Formula & Symmetry & Functional & Remark & Energy of mixing from Zr3PdZn2 and Ta3PdZn2 in the P4/mmm structure [meV/atom] \\
\hline
tetragonal ZrTa$_{5}$Pd$_{2}$Zn$_{4}$ & I4/mmm & r2SCAN meta-GGA & doubtful: the cell and its end members may not have kept one structure & 8.768 \\